Calculated properties

We ran DFT-PBEsol on the (010) surface of Hf4CN (Cmmm) (3.8 Å film) and found that its average distance from each atom to its closest neighbor is 2.198 angstrom, its film thickness (nucleus to nucleus) is 2.899 angstrom and its minimum interatomic distance is 2.186 angstrom. We ran rev-vdW-DF2 on PtTiSe2Te2 (Pm) and found that its density of states within about 0.2 eV of the Fermi energy is 0.233 states/eV per atom.